compound	space group	functional	result
zinc blende MgS	-	PBEsol0	Hill-averaged shear modulus G<sub>H</sub> 20.05 GPa; VRH Young's modulus 54.32 GPa; elastic modulus C<sub>11</sub> 76.48 GPa; elastic modulus C<sub>12</sub> 55.24 GPa; elastic modulus C<sub>44</sub> 30.64 GPa; Poisson's ratio from the Hill-averaged bulk and shear moduli 0.355
rhombohedral Al9 Co1 Ni5	R3	MEAM (force field)	Hill-averaged shear modulus G<sub>H</sub> 56.32 GPa; VRH Young's modulus 145.7 GPa; maximum phonon frequency at Γ (simulation cell) 446.2 cm⁻¹; formation energy referenced to the P-3m1 phases of Co<sub>2</sub>Al<sub>3</sub> and Ni<sub>2</sub>Al<sub>3</sub> 14.38 meV atom⁻¹; Poisson's ratio from the Hill-averaged bulk and shear moduli 0.294; longitudinal wave velocity of the polycrystalline aggregate 6.393 km s⁻¹
orthorhombic Ag1 S4 Ti1 Y1	Imma	PET-OMat-S (machine-learned potential)	Hill-averaged shear modulus G<sub>H</sub> 22.60 GPa; VRH Young's modulus 60.42 GPa; maximum phonon frequency at Γ (simulation cell) 331.6 cm⁻¹; Poisson's ratio from the Hill-averaged bulk and shear moduli 0.337; longitudinal wave velocity of the polycrystalline aggregate 4.810 km s⁻¹; transverse wave speed c<sub>T</sub> in a polycrystalline solid 2.388 km s⁻¹
monoclinic Bi1 Cu2 O3	P2<sub>1</sub>/c	SevenNet-0 (machine-learned potential)	Hill-averaged shear modulus G<sub>H</sub> 21.14 GPa; VRH Young's modulus 59.62 GPa; maximum phonon frequency at Γ (simulation cell) 560.4 cm⁻¹; Poisson's ratio from the Hill-averaged bulk and shear moduli 0.410; longitudinal wave velocity of the polycrystalline aggregate 4.250 km s⁻¹; transverse wave speed c<sub>T</sub> in a polycrystalline solid 1.661 km s⁻¹
tetragonal Ag1 As1 In2 Se2	I-4m2	PET-OMAD-S (machine-learned potential)	Hill-averaged shear modulus G<sub>H</sub> 17.25 GPa; VRH Young's modulus 46.57 GPa; elastic modulus C<sub>11</sub> 80.34 GPa; elastic modulus C<sub>12</sub> 31.28 GPa; elastic modulus C<sub>13</sub> 44.28 GPa; elastic modulus C<sub>33</sub> 65.05 GPa
GaAl4N5	I-4	PBEsol	Hill-averaged shear modulus G<sub>H</sub> 115.7 GPa; VRH Young's modulus 290.6 GPa; elastic modulus C<sub>11</sub> 321.9 GPa; elastic modulus C<sub>12</sub> 116.4 GPa; elastic modulus C<sub>13</sub> 155.3 GPa
orthorhombic Bi8 Eu3 Mg4 Sr1	Amm2	MACE-MPA-0 (machine-learned potential)	Hill-averaged shear modulus G<sub>H</sub> 22.07 GPa; VRH Young's modulus 54.30 GPa; maximum phonon frequency at Γ (simulation cell) 237.3 cm⁻¹; formation energy referenced to the I4/mmm phases of EuMgBi<sub>2</sub> and SrMgBi<sub>2</sub> 1.751 meV atom⁻¹; Poisson's ratio from the Hill-averaged bulk and shear moduli 0.230; longitudinal wave velocity of the polycrystalline aggregate 2.877 km s⁻¹
monoclinic Hg1 I2 Pb2 S2	C2/m	PBEsol	Hill-averaged shear modulus G<sub>H</sub> 9.93 GPa; VRH Young's modulus 25.83 GPa; Poisson's ratio from the Hill-averaged bulk and shear moduli 0.301; longitudinal wave velocity of the polycrystalline aggregate 2.228 km s⁻¹; transverse wave speed c<sub>T</sub> in a polycrystalline solid 1.189 km s⁻¹
rhombohedral Co2 Cu3 Pt2	R3m	EAM (force field)	Hill-averaged shear modulus G<sub>H</sub> 49.00 GPa; VRH Young's modulus 133.5 GPa; elastic modulus C<sub>11</sub> 249.6 GPa; elastic modulus C<sub>12</sub> 133.5 GPa; elastic modulus C<sub>13</sub> 106.1 GPa; elastic modulus C<sub>33</sub> 264.0 GPa
In3Ga3P4Sb2	Cm	MACE-MPA-0 (machine-learned potential)	Hill-averaged shear modulus G<sub>H</sub> 27.76 GPa; VRH Young's modulus 71.95 GPa; maximum phonon frequency at Γ (simulation cell) 325.1 cm⁻¹; formation energy referenced to the Cm phases of Ga<sub>3</sub>P<sub>2</sub>Sb and In<sub>3</sub>P<sub>2</sub>Sb 6.212 meV atom⁻¹; Poisson's ratio from the Hill-averaged bulk and shear moduli 0.296; H<sub>V</sub> (empirical estimate) 4.191 GPa
monoclinic Au1 Bi1 In1	C2/m	PET-MAD-S 1.6 (machine-learned potential)	Hill-averaged shear modulus G<sub>H</sub> 12.21 GPa; VRH Young's modulus 34.27 GPa; Poisson's ratio from the Hill-averaged bulk and shear moduli 0.403; longitudinal wave velocity of the polycrystalline aggregate 2.599 km s⁻¹; transverse wave speed c<sub>T</sub> in a polycrystalline solid 1.048 km s⁻¹; Debye temperature derived from elastic moduli 119.4 K
monoclinic Cl1 F3 H2 Na6	Cm	SevenNet-l3i5 (machine-learned potential)	Hill-averaged shear modulus G<sub>H</sub> 19.37 GPa; VRH Young's modulus 47.58 GPa; maximum phonon frequency at Γ (simulation cell) 953.8 cm⁻¹; formation energy referenced to the P-3m1 phases of Na<sub>3</sub>HF<sub>2</sub> and Na<sub>3</sub>HCl<sub>2</sub> 37.67 meV atom⁻¹; Poisson's ratio from the Hill-averaged bulk and shear moduli 0.228; longitudinal wave velocity of the polycrystalline aggregate 5.068 km s⁻¹